RPBE//rev-vdW-DF2 gives CH$_{3}$CH$_{2}$CH$_{2}$C(ads) → CH$_{3}$CH$_{2}$CHC(ads) + H(ads) on the Ir(100) surface an activation barrier from the adsorbed reactant of 0.69 eV.
RPBE//rev-vdW-DF2 predicts that the surface reaction CH$_{3}$CH$_{2}$I* → C$_{2}$H$_{5}$* + I* on the (111) face of rhodium at an initial methylcyclopentadienyl (MeCp) coverage of 1.9 nm⁻² (surface cell area 1.57 nm²) (remark: the reactant is unbound in this method, so this means little) has an activation barrier from the adsorbed reactant of 0.51 eV.
optB88-vdW//rev-vdW-DF2 predicts that the reaction Ru(EtCp)2* → Ru(EtCp)* + (EtCp)* on Ru(10-15) precovered with 11.8 H per nm² (surface cell area 1.69 nm²) (remark: the same calculation in rev-vdW-DF2 missed its lab check on clean surfaces' barriers; an adsorbate's ring lies on the surface, and has nearly left its metal; an adsorbed state may be short-lived) has an activation barrier from the adsorbed reactant of 0.54 eV.
r2SCAN+rVV10//rev-vdW-DF2 predicts that the reaction CH3N(CH3)CH2CH* → CH3N(CH3)CHCH* + H* on Co/Si-terminated CoSi2(110) (remark: the same calculation in rev-vdW-DF2 missed its lab check) has an activation barrier from the adsorbed reactant of 0.62 eV.
rev-vdW-DF2 predicts that the dissociation HCHO* → CH$_{2}$* + O* on the Mo(110) surface precovered with 1.1 toluene molecules per nm² (surface cell area 1.75 nm²) (remark: this method missed its lab check on clean surfaces' barriers) has an activation barrier from the adsorbed reactant of 0.40 eV and a reverse activation barrier from the separately adsorbed products of 1.93 eV.
r2SCAN+rVV10//rev-vdW-DF2 predicts that CHNH* → CNH* + H* on Al/Ru-terminated RuAl(110) (remark: the same calculation in rev-vdW-DF2 missed its lab check; the slab's lower magnetic state isn't used) has an activation barrier from the adsorbed reactant of 0.76 eV.
rev-vdW-DF2 gives the reaction Ti(CH3)Cp2* → Ti(CH3)(Cp)* + (Cp)* on Si/Ti-terminated C54-TiSi2(131) (axes a < b < c) (remark: this method missed its lab check; an adsorbate's ring lies on the surface, and has nearly left its metal) an activation barrier from the adsorbed reactant of 0.17 eV.
optB88-vdW//rev-vdW-DF2 gives the reaction Ni(tmeda)Cl2* → Ni(CH3N(CH2)CH2CH2N(CH3)CH3)Cl2* + H* on Al/Ni-terminated NiAl(110) precovered with 5.5 C2H5 per nm² (1.64 nm² cell, tmeda: tetramethylethylenediamine) (remark: the same calculation in rev-vdW-DF2 missed its lab check on clean surfaces' barriers; the layer has a lower arrangement that the search missed; the search may have missed a lower arrangement of the layer; the barrier may be too low, as DFT didn't follow the whole path) an activation barrier from the adsorbed reactant of 1.76 eV, an energy of the transition state relative to the gas-phase reactant of 0.52 eV and an energy of the transition state less that on the clean surface, both relative to the gas of 0.85 eV.
RPBE//rev-vdW-DF2 gives AlH$_{3}$Cl* → AlH$_{3}$* + Cl* on θ-CuAl$_{2}$(101) (Al/Cu-terminated) an activation barrier from the adsorbed reactant of 0.16 eV.
optB88-vdW//rev-vdW-DF2 gives the reaction SiH3CH3* → CH3* + SiH3* on Si-terminated tetragonal MoSi2(112) precovered with 4.0 N(CH3)2 per nm² (1.24 nm² cell) (remark: the same calculation in rev-vdW-DF2 missed its lab check on clean surfaces' barriers; the barrier may be too low, as DFT didn't follow the whole path) an activation barrier from the adsorbed reactant of 1.92 eV and an energy of the transition state relative to the gas-phase reactant of 1.52 eV.
r2SCAN+rVV10//rev-vdW-DF2 gives the elementary step Si$_{2}$H$_{6}$* → SiH$_{3}$SiH$_{2}$* + H* on NiSi(111) (Ni/Si termination) precovered with 1.9 cyclopentadienyl (Cp) per nm² (surface cell area 1.54 nm²) (remark: the same calculation in rev-vdW-DF2 missed its lab check on clean surfaces' barriers; getting through the layer probably has a higher barrier) an activation barrier from the adsorbed reactant of 0.01 eV, a reverse activation barrier from the separately adsorbed products of 1.48 eV and an energy of the transition state relative to the gas-phase reactant of -0.46 eV.